Simulation summary

* N diffusing outward at the Mo(100) surface, most weakly bound atom of a 5.0 atoms/nm² N adlayer (4 per cell), the rest remaining adsorbed, from its most stable site at a depth of 2.15–4.3 Å to its most stable subsurface site within 2.15 Å of the surface: rev-vdW-DF2 + harmonic transition-state theory (remark: not checked against measurements) decimal logarithm of the rate constant k in reciprocal seconds at 200 °C -8.7, decimal logarithm of the rate constant k in reciprocal seconds at 300 °C -4.9, decimal logarithm of the rate constant k in reciprocal seconds at 400 °C -2.3
* HBr adsorbed on hydroxylated MgO(111) having 13.1 bridging OH/nm², not dissociated, surface concentration 1.09E14 cm-2: r²SCAN+rVV10 (remark: not checked against measurements; at best metastable, as a reacted form is lower in r2SCAN+rVV10) ΔE$_{ads}$ (negative means binding) -0.20 eV